formula; symmetry; system; method; result
GaZn2LiS4; No. 31; P dopant on a S site (P_S); r2SCAN+rVV10, against HSE06's band edges; "defect's donor level, below the conduction-band bottom 2.93 eV; defect's acceptor level, above the valence-band top 1.50 eV; defect's deepest level, from the nearer band edge 1.50 eV; peak energy of the acceptor's emission 1.81 eV; defect's classical barrier to capture 1.51 eV"
Sc4SiN3; No. 194; -; r2SCAN+rVV10; bulk modulus 168 GPa
eulytine-type Bi4Ge3O12; -; -; r2SCAN+rVV10; formation energy -1.65 eV/atom
InPt4La; No. 216; face: (1 0 0); r2SCAN, with faces that a learned potential relaxed and DFT didn't; formation energy of a 5 nm particle, from slabs that a learned potential relaxed and DFT didn't -0.637 eV per atom
PbSbF7; No. 4; -; r2SCAN; formation energy -2.55 eV/atom
TaUC2; No. 62; -; r2SCAN; formation energy -0.57 eV/atom
ScAl(BO3)2; P2/c; -; HSE06; computed band gap 6.54 eV
Bi2HgO4; P21/c; -; HSE06; computed band gap 2.88 eV